With DFT-r2SCAN, we obtain for Zr at the bcc Mo Σ13 (431)[$\bar{1}$11] symmetric tilt boundary (A = 1.01 nm² per solute) (remark: not checked against measurements) a solute segregation energy at the fracture surface, lowest-energy site of both surfaces, relative to a substitutional site in bulk Mo (negative means attraction to the surface) of -1.08 eV.
Calculations on interfacial V in the Mo(110)/Si$_{3}$N$_{4}$(0001) coincidence interface (beta polymorph of Si$_{3}$N$_{4}$) (areal solute density 1/1.05 nm⁻², commensurate 15:2 surface cells, θ = 19.5°, ε(Si$_{3}$N$_{4}$) = 3.6%, 1.5%) with DFT-r2SCAN (remark: not checked against measurements; an idealized interface, with no sites tried inside the Si3N4; the fracture surfaces are metastable; the parted face has a broken bond, near which the guest sits; includes a transfer of charge that parted faces wouldn't have) yield an E$_{seg}$^FS, solute from a bulk substitutional site in Mo to the Si$_{3}$N$_{4}$ fracture surface (negative = binding) of -2.29 eV.
With DFT-r2SCAN, we obtain for Cr at the coincidence interface of Mo(110) with Si-terminated 3C-SiC(111) (one solute atom per 0.84 nm², matched at 6:5 surface cells, rotated by 19.5°, SiC strained by 2.3% and 0.2%) (remark: not checked against measurements; an idealized interface, with no sites tried inside the SiC; includes a transfer of charge that parted faces wouldn't have) an E$_{seg}$^FS, solute from a bulk substitutional site in Mo to the SiC fracture surface (negative = binding) of -0.52 eV.